{"compound": "Ti2N", "space_group": "R-3m", "method": "hybrid DFT (HSE06)", "electronic DOS in a window of about ±0.2 eV centered on the Fermi energy [states/eV per atom]": 0.557, "Fermi velocity averaged over the Fermi surface [10⁵ m/s]": 4.584}
{"compound": "BaRh3Al2", "space_group": "P6/mmm", "system": "on the lattice of BaRh3Sn2", "method": "HISS", "remark": "doubtful: differences from other cells or methods may come from unequal k-meshes, smearings or other settings", "electronic DOS in a window of about ±0.2 eV centered on the Fermi energy [states/eV per atom]": 0.334}
{"compound": "TiCuRhGa", "space_group": "F-43m", "method": "r2SCAN+SOC", "electronic DOS in a window of about ±0.2 eV centered on the Fermi energy [states/eV per atom]": 0.752, "Fermi velocity averaged over the Fermi surface [10⁵ m/s]": 3.027}
{"compound": "1T-TiSe2", "space_group": "P-3m1", "method": "vdW-DF3-opt2", "electronic DOS in a window of about ±0.2 eV centered on the Fermi energy [states/eV per atom]": 0.314, "Fermi velocity averaged over the Fermi surface [10⁵ m/s]": 3.618}
{"compound": "Ti3MoSi2", "space_group": "Fmm2", "method": "rVV10", "electronic DOS in a window of about ±0.2 eV centered on the Fermi energy [states/eV per atom]": 0.792}
{"compound": "CrGa", "space_group": "P213", "method": "DFT-PBEsol", "remark": "not the ground state; doubtful", "electronic DOS in a window of about ±0.2 eV centered on the Fermi energy [states/eV per atom]": 1.024}
{"compound": "Ba2SrMg", "space_group": "F-43m", "method": "WC", "remark": "doubtful", "electronic DOS in a window of about ±0.2 eV centered on the Fermi energy [states/eV per atom]": 1.203, "Fermi velocity averaged over the Fermi surface [10⁵ m/s]": 2.633}
{"compound": "LuAgZn2", "space_group": "Fm-3m", "method": "r2SCAN+SOC", "electronic DOS in a window of about ±0.2 eV centered on the Fermi energy [states/eV per atom]": 0.328, "Fermi velocity averaged over the Fermi surface [10⁵ m/s]": 7.280}
{"compound": "ScMnNi4", "space_group": "F-43m", "method": "DFT (r2SCAN)", "electronic DOS in a window of about ±0.2 eV centered on the Fermi energy [states/eV per atom]": 0.731, "spin polarization ratio near the Fermi energy [%]": -64.86, "max. atomic spin moment m_s [μ_B]": 4.118}
{"compound": "Ga5PSb4", "space_group": "R3m", "method": "hybrid DFT (HSE06)", "electronic DOS in a window of about ±0.2 eV centered on the Fermi energy [states/eV per atom]": 0.022}
{"compound": "Nb7V", "space_group": "I4/mmm", "method": "rev-vdW-DF2", "electronic DOS in a window of about ±0.2 eV centered on the Fermi energy [states/eV per atom]": 1.550}
{"compound": "LaNiCuGa", "space_group": "R3m", "system": "uniaxial strain ε = -1.5% along [1-100]", "method": "DFT-PBEsol", "electronic DOS in a window of about ±0.2 eV centered on the Fermi energy [states/eV per atom]": 0.703, "Fermi velocity averaged over the Fermi surface [10⁵ m/s]": 4.009, "E(ε) − E(0) [meV atom⁻¹]": 1.578, "uniaxial normal stress (compression negative) [GPa]": -1.875}
{"compound": "Lu3TeS2", "space_group": "P-3m1", "system": "on the lattice of La3TeS2", "method": "DFT (r2SCAN)", "electronic DOS in a window of about ±0.2 eV centered on the Fermi energy [states/eV per atom]": 0.635, "orientationally averaged unscreened plasma frequency [eV]": 3.042, "ħω_p,ab [eV]": 3.108, "Drude ħω_p (c-axis component) [eV]": 2.903, "⟨ρλ⟩ (orientational average) [10⁻¹⁶ Ω m²]": 23.24, "in-plane ρ_0 × λ (⊥ c) [10⁻¹⁶ Ω m²]": 24.78}
{"compound": "Ti5Mo", "space_group": "P-1", "method": "DFT-PBEsol", "electronic DOS in a window of about ±0.2 eV centered on the Fermi energy [states/eV per atom]": 1.245}
{"compound": "Ca2Ir2GaSi", "space_group": "P4mm", "method": "TM", "electronic DOS in a window of about ±0.2 eV centered on the Fermi energy [states/eV per atom]": 0.457}
{"compound": "Cu3Ti-type Cu3Sn", "system": "biaxially strained by -1.2% in the (010) plane", "method": "TM", "electronic DOS in a window of about ±0.2 eV centered on the Fermi energy [states/eV per atom]": 0.261}